DFT results

Q: What does EAM (force field) give for Ta2WCo in Fm-3m?
A: The Poisson's ratio from the Hill-averaged bulk and shear moduli is 0.356, the speed of sound (longitudinal, polycrystalline) is 3.906 km s⁻¹, the polycrystalline transverse sound velocity is 1.847 km s⁻¹ and the Debye characteristic temperature from elastic data is 245.8 K.